According to TPSS, BCTa4 in I422 (remark: doubtful: it includes the strain energy of another functional's geometry) has a ΔE_mix vs. I4/mcm Ta2B and I4/mcm Ta2C of -2.458 meV atom⁻¹.